Computed values

rev-vdW-DF2 run on MoMnFeAl (F4̄3m), (110) slab, film 8.2 angstroms in thickness (remark: doubtful: it includes the strain energy of another functional's geometry) finished: surface energy γ = 2.87 J m⁻²
PBEsol run on Ba₂IrO₆ (Fm3̄m), (111) slab, film 14.0 angstroms in thickness finished: surface energy γ = 0.30 J m⁻²
r2SCAN run on Mg2Y2Cu (Ibam), (100) surface, 12.7 Å film finished: surface energy γ = 1.19 J m⁻²
HSE06 run on MnFe2Ni (P4mm), (110) surface, 6.9 Å film (remark: doubtful: it includes the strain energy of another functional's geometry) finished: surface energy γ = 0.86 J m⁻²
HSE12s run on LaPdZnGa₂ (I4̄m2), (100) slab, film 8.7 angstroms in thickness (remark: doubtful: it includes the strain energy of another functional's geometry) finished: surface energy γ = 1.17 J m⁻²
HSE06 run on MnHgSe₂ (R3̄m), (112̄0) slab, film 5.0 angstroms in thickness (remark: doubtful: it includes the strain energy of another functional's geometry) finished: surface energy γ = 0.40 J m⁻²
r2SCAN run on Ba₃Sr (Cmcm), (001) slab, film 3.4 angstroms in thickness finished: surface energy γ = 0.38 J m⁻²
r2SCAN+SOC run on Pt4Ag (R-3m), (10-11) surface, 9.5 Å film (remark: doubtful: it includes the strain energy of another functional's geometry) finished: surface energy γ = 1.82 J m⁻²
r2SCAN run on CoNi4 (I4/m), (110) surface, 11.6 Å film finished: surface energy γ = 2.68 J m⁻²
PBEsol run on Rb₂AgNiF₆ (Fm3̄m), (110) slab, film 8.9 angstroms in thickness finished: surface energy γ = 0.43 J m⁻²
PBEsol run on IrPTe (P21/c), (001) surface, 12.1 Å film finished: surface energy γ = 1.14 J m⁻²
HSE06 run on Zr2Ti2CrN5 (I4mm), (110) surface, 8.7 Å film (remark: not the ground state; doubtful: it includes the strain energy of another functional's geometry) finished: surface energy γ = 1.03 J m⁻²
r2SCAN run on Nb₆Ru₇ (R3̄m), (101̄1) slab, film 8.7 angstroms in thickness finished: surface energy γ = 2.57 J m⁻²
PET-OMat-S (machine-learned potential) run on VIr₃ (P6₃/mmc), (0001) slab, film 8.6 angstroms in thickness finished: surface energy γ = 2.43 J m⁻²
PBEsol run on lead metastannate (C2/m), (100) slab, film 12.6 angstroms in thickness finished: surface energy γ = 0.34 J m⁻²
HSE06 run on MgZrAg (P4/nmm), (101) slab, film 12.6 angstroms in thickness (remark: doubtful: it includes the strain energy of another functional's geometry) finished: surface energy γ = 1.46 J m⁻²